Sb4SSeTe4 (C2/m, monoclinic), 2D sheet, 1 layer by PBE+D3(BJ) → CBM depth below vacuum 4.19 eV
Ca2OsH6(111) slab (Fm-3m, cubic), 8.3 Å film by PBE → ionization energy 3.78 eV